Crystal & System & Functional & Remark & Quadrupole coupling C_Q of ⁷¹Ga [MHz] & Field-gradient asymmetry η \\
\hline
amorphous InGaZnO4 of low density (4.75 g/cm³) & Ga atom (bonded to 4 O at 1.81 to 1.87 Å), defect-free, quenched sample 4 & DFT (r2SCAN) & such values missed their lab check; a learned potential made the glass & -18.5 & 0.78 \\